{"formula": "tetragonal Au2 Mn2 Pd1", "sg": "#139", "xc": "r2SCAN meta-GGA", "max. atomic moment [μ_B]": 4.17, "magnetization [T]": 0.00, "absolute DOS spin polarization at EF [%]": 0.0, "energy change from FM to the most stable non-FM ordering [meV per magnetic atom]": -51}
{"formula": "tetragonal B1 Fe1 Y1", "sg": "#129", "xc": "r2SCAN+rVV10", "remark": "the magnetic order is undecided", "max. atomic moment [μ_B]": 1.77, "magnetization [T]": 0.40, "absolute DOS spin polarization at EF [%]": 34, "energy change from FM to the most stable non-FM ordering [meV per magnetic atom]": 0.0}
{"formula": "orthorhombic dicalcium cuprate", "sg": "#71", "xc": "r2SCAN meta-GGA", "max. atomic moment [μ_B]": 0.48, "magnetization [T]": 0.00, "energy change from FM to the most stable non-FM ordering [meV per magnetic atom]": -84.5, "measured": "ordered moment 0.1 μB (for Cu, approximate value)"}
{"formula": "NiAs-type manganese antimonide", "xc": "DFT (PBE)", "max. atomic moment [μ_B]": 3.24, "magnetization [T]": 0.91, "absolute DOS spin polarization at EF [%]": 1, "energy change from FM to the most stable non-FM ordering [meV per magnetic atom]": 31, "measured": "ordered moment 3.3 μB (NiAs type, powder, for Mn, 293 K, magnetic form factor extrapolated to zero scattering vector, neutron diffraction), saturation magnetisation 0.892 T (hexagonal)"}
{"formula": "tetragonal Fe4 Mn1 Si2 V1", "sg": "#123", "xc": "r2SCAN meta-GGA", "max. atomic moment [μ_B]": 2.70, "magnetization [T]": 0.00, "absolute DOS spin polarization at EF [%]": 0.0, "energy change from FM to the most stable non-FM ordering [meV per magnetic atom]": -17}
{"formula": "rhombohedral Ba1 F9 Ru1 V1", "sg": "#160", "xc": "r2SCAN+rVV10", "max. atomic moment [μ_B]": 0.40, "magnetization [T]": 0.00}
{"formula": "trigonal Ca1 Cu2 F9", "sg": "#150", "xc": "r2SCAN meta-GGA", "max. atomic moment [μ_B]": 0.86, "magnetization [T]": 0.00}
{"formula": "tetragonal As2 Eu1 Li2", "sg": "#139", "xc": "r2SCAN meta-GGA", "max. atomic moment [μ_B]": 6.82, "magnetization [T]": 0.83, "absolute DOS spin polarization at EF [%]": 78, "energy change from FM to the most stable non-FM ordering [meV per magnetic atom]": 7}
{"formula": "trigonal Li7 Mn3 N6", "sg": "#162", "xc": "r2SCAN meta-GGA", "remark": "the magnetic order is undecided", "max. atomic moment [μ_B]": 3.05, "magnetization [T]": 0.00, "absolute DOS spin polarization at EF [%]": 0.0, "energy change from FM to the most stable non-FM ordering [meV per magnetic atom]": -71}
{"formula": "NaMnF3", "sg": "P1", "xc": "r2SCAN meta-GGA", "remark": "the magnetic order is undecided", "max. atomic moment [μ_B]": 4.23, "magnetization [T]": 0.59, "energy change from FM to the most stable non-FM ordering [meV per magnetic atom]": -12.4}
{"formula": "tetragonal Fe1 Ni1 O2", "sg": "#141", "xc": "r2SCAN+U", "max. atomic moment [μ_B]": 3.37, "magnetization [T]": 0.60, "energy change from FM to the most stable non-FM ordering [meV per magnetic atom]": -76}
{"formula": "Cs5GdS4", "sg": "Cmc21", "xc": "DFT (PBE)", "max. atomic moment [μ_B]": 6.90, "magnetization [T]": 0.18, "energy change from FM to the most stable non-FM ordering [meV per magnetic atom]": 0.0}